First-principles data

We ran r2SCAN on the 12 O atoms (those within 4 Å of the defect) at interstitial H (charge -1; as H on metal; nearest metals Ga at 1.6 Å, In at 1.9 Å, Zn at 2.7 Å, Zn at 3.0 Å and Ga at 3.2 Å) in amorphous oxide with a metal composition of In:Ga:Zn = 2:1:3 (remark: not checked against measurements; a learned potential made the glass; usually not the lowest form at this charge; without the cell's charged background, about 0.2 eV higher per unit of positive charge) and found that its initial-state ⟨E$_B$(defect) − E$_B$(no defect)⟩ for the O 1s level of the same atoms is -0.21 eV. When the 14 O atoms (those within 4 Å of the defect) at an O vacancy holding one H (charge -1; as H on metal; the missing O was bonded to 3 In and 1 Zn; nearest metals In at 1.7 Å, Zn at 1.7 Å, In at 2.1 Å, In at 2.5 Å and Ga at 3.6 Å) in amorphous InGaZnO4 is calculated with r2SCAN (remark: not checked against measurements; a learned potential made the glass; it may ionize in a larger cell; metals trap two of the electrons, and in HSE06 such forms are almost never as stable as charge +1; without the cell's charged background, about 0.2 eV higher per unit of positive charge), the initial-state ⟨E$_B$(defect) − E$_B$(no defect)⟩ for the O 1s level of the same atoms is -0.03 eV.